HSE06 gives the point defect Li$_\text{Al}$ in AlN (charge 0, spin 1, about Cs symmetry, nucleus: Al with 4 N at 1.87 to 1.91 Å, 1.91 Å from the atom with the most spin) (remark: the isotropic part lacks core polarization) a ²⁷Al Fermi contact coupling A$_{iso}$ of -11.7 MHz and an axial part b of the aluminum-27 hyperfine interaction (A∥ = A$_{iso}$ + 2b) of 0.66 MHz.
HSE06 predicts that the point defect Na$_\text{Al}$ in corundum (Al$_2$O$_3$) (charge 0, spin 1, about C1 symmetry, nucleus: Al with 6 O at 1.81 to 2.02 Å, 1.88 Å from the atom with the most spin, mean of 2 alike) (remark: the isotropic part lacks core polarization) has a ²⁷Al Fermi contact coupling A$_{iso}$ of -13.4 MHz and an axial part b of the aluminum-27 hyperfine interaction (A∥ = A$_{iso}$ + 2b) of 0.49 MHz.